First-principles data

ferroelectric orthorhombic hafnium dioxide, nearest-neighbor Si_Hf–Mg_Hf pair, charge -3, spin 1/2, about C1 symmetry, nucleus: O with 1 Si at 1.67 Å, 1 Mg at 2.11 Å and 1 Hf at 2.14 Å, 1.67 Å from the atom with the most spin; r2SCAN on HSE06 geometries (remark: the electron may be partly the host's own; the sign means little, as η is near 1); nuclear quadrupole coupling constant of ¹⁷O: 2.78 MHz
sapphire (aluminium oxide), nearest-neighbor N_O–F_O pair, charge -1, spin 1/2, about C1 symmetry, nucleus: O with 4 Al at 1.82 to 2.11 Å, 2.11 Å from the atom with the most spin; r2SCAN on HSE06 geometries (remark: this charge is never the stable one); nuclear quadrupole coupling constant of ¹⁷O: 2.16 MHz; Voronoi spin population of the atom: 0.046 electrons